Simulation summary

* Zr$_{4}$CuGa in I422, neutral zirconium on the gallium site (Zr$_\text{Ga}$), 24-atom cell: r2SCAN largest shift of a host atom 0.079 Å
* PtNi$_{2}$Al$_{3}$ in P4/mmm, substitutional cadmium on the aluminum site (Cd$_\text{Al}$) (14-fold site), 1 in 12: r²SCAN+SOC density of states within about 0.4 eV of the Fermi level 0.407 states/eV per atom